e + SnBr₄ → Br + SnBr₃+ + 2e (dissociative ionization, gas phase) by CCSD(T)//ωB97X-D3(BJ) (remark: not checked against measurements) → thermodynamic threshold (T = 0 K) 11.19 eV
gas-phase dissociative ionization e⁻ + MoO2Cl2(SMe2) → MoOCl2(SMe2) + O⁺ + 2 e⁻ by B2GP-PLYP-D3(BJ)//ωB97X-D3(BJ) (remark: not checked against measurements; a ground state's spin is unsure) → thermodynamic threshold (T = 0 K) 19.51 eV
gas-phase dissociative electron attachment e⁻ + GaMe(CF3) → Ga(CF3) + CH3⁻ by B2GP-PLYP-D3(BJ)//ωB97X-D3(BJ) (remark: not checked against measurements) → thermodynamic threshold (T = 0 K) 1.33 eV
the gas-phase dissociative ionization e⁻ + AlH3(py) → AlH3⁺ + pyridine + 2 e⁻, py: pyridine by B2GP-PLYP-D3(BJ)//ωB97X-D3(BJ) (remark: not checked against measurements) → thermodynamic threshold (T = 0 K) 11.59 eV
gas-phase dissociative electron attachment e⁻ + GeMeF2 → GeF2 + CH3⁻ by PBE0-D3(BJ)//ωB97X-D3(BJ) (remark: not checked against measurements) → thermodynamic threshold (T = 0 K) 1.15 eV
gas-phase ion-pair formation e⁻ + Hf(EtCp)(NMe2) → Hf(NMe2)⁺ + EtCp⁻ + e⁻ by B2GP-PLYP-D3(BJ)//ωB97X-D3(BJ) (remark: not checked against measurements) → thermodynamic threshold (T = 0 K) 8.30 eV
fragmentation of gaseous SiH₃(OAc) into SiH₃ and OAc⁻ upon electron capture by ωB97M-V//ωB97X-D3(BJ) (remark: not checked against measurements) → thermodynamic threshold (T = 0 K) 1.72 eV
dissociative attachment process e + IF₄ → F⁻ + IF₃ in the gas phase by PBE0-D3(BJ)//ωB97X-D3(BJ) (remark: not checked against measurements) → thermodynamic threshold (T = 0 K) -1.28 eV
gas-phase dissociative ionization e⁻ + SiCl(NHMe) → Si(NHMe) + Cl⁺ + 2 e⁻ by ωB97M-V//ωB97X-D3(BJ) (remark: not checked against measurements) → thermodynamic threshold (T = 0 K) 17.60 eV
Cu⁻ formation from gaseous Cu(OH) by electron attachment with loss of neutral OH by r2SCAN-D4//ωB97X-D3(BJ) (remark: not checked against measurements) → thermodynamic threshold (T = 0 K) 1.91 eV
process BF₃(NH₃)(g) + e⁻ → BF₂(NH₃)(g) + F⁺(g) + 2e⁻ by PBE0-D3(BJ)//ωB97X-D3(BJ) (remark: not checked against measurements) → thermodynamic threshold (T = 0 K) 24.57 eV
dissociative attachment of a free electron to CoHF₂ (gas phase, products CoHF⁻ and F) by ωB97M-V//ωB97X-D3(BJ) (remark: not checked against measurements) → thermodynamic threshold (T = 0 K) 1.92 eV